First-principles data

Crystal; Space group; System; Functional; Remark; Result
AgCu2MnSe4; I-42m; -; SevenNet-0 (machine-learned potential); -; "VRH shear modulus G 13.38 GPa; VRH Young's modulus 36.93 GPa; single-crystal elastic constant C11 67.12 GPa; single-crystal elastic constant C12 50.13 GPa; single-crystal elastic constant C13 44.65 GPa; single-crystal elastic constant C33 55.13 GPa"
Sr2MgIr4Ge3; P-4m2; point defect Zn_Mg, substituted fraction x = 1/4; HSE03; -; electronic density of states near the Fermi level (within about 0.4 eV) 0.313 states/eV per atom
ordered IrGa0.2Al0.8; P4/mmm; point defect Ga_Ir[0] (site 1 of 3), 40-atom cell, μi = μi(pure element); rMS-RPBEl; doubtful: it includes the strain energy of another functional's geometry; defect formation energy 2.70 eV
ordered Sn0.375Ge0.375Si0.25; Pm; point defect Sb_Sn (next to 1 Ge, 1 Si and 2 Sn), substituted fraction x = 1/12; r²SCAN; doubtful; substitution energy E_sub 0.20 eV